Calculated properties

Cu2WSe4 (No. 111) by r2SCAN+rVV10 → exfoliation energy 18.5 meV/Å², exfoliation energy 80 meV/atom, exfoliation energy from a better stacking 20.3 meV/Å²